Simulation summary

crystal  symmetry  case  method  remark  result
Ag1 C2 K1 Mo2  P-6m2  -  PET-OMat-S (machine-learned potential)  -  G<sub>Hill</sub> 55.12 GPa; E<sub>VRH</sub> 140.4 GPa; elastic stiffness c11 202.0 GPa; elastic stiffness c12 56.79 GPa; elastic stiffness c13 56.38 GPa; elastic stiffness c33 188.7 GPa
Cu1 O2 Sn1  P4mm  -  rVV10  -  unit cell dimension a 3.865 Å; length of lattice vector c 4.325 Å; calculated density 5.506 g/cm³; average nearest-neighbor distance 2.046 Å; average spacing between neighboring layers 4.325 Å
InGa7Se7S  P3m1  neutral Se vacancy (site 1 of 7), 48-atom cell, from the pure elements  PBEsol+D3(BJ)  doubtful: it includes the strain energy of another functional's geometry  E<sub>form</sub> 3.13 eV
Co2 Ge1 Si1(001)  P2<sub>1</sub>  d<sub>slab</sub> = 4.5 Å  AM05  doubtful: it includes the strain energy of another functional's geometry  surface formation energy 2.31 J m⁻²
moncheite (PtTe<sub>2</sub>)  -  (11-20) face, d<sub>slab</sub> = 6.1 Å  PBEsol  -  electronic DOS in a window of about ±0.2 eV centered on the Fermi energy 0.448 states/eV per atom
C2 Ta1 V1(110)  P4/mmm  d<sub>slab</sub> = 10.8 Å  PBE  doubtful: it includes the strain energy of another functional's geometry  surface formation energy 1.34 J m⁻²
SnGeO4  P21/c  (010) surface, 9.3 Å film  HSE03  -  calculated direct band gap 3.117 eV
Co3 Ni1(110)  P4/mmm  d<sub>slab</sub> = 5.2 Å  vdW-DF-cx  -  total magnetic moment per atom 1.47 μB/atom